First-principles data

compound, method, energy change on exchange with a surface atom [eV]
"adsorbed Ni monomer on compressively strained Cu(100) (1.5%, biaxial)", r2SCAN+rVV10, -0.419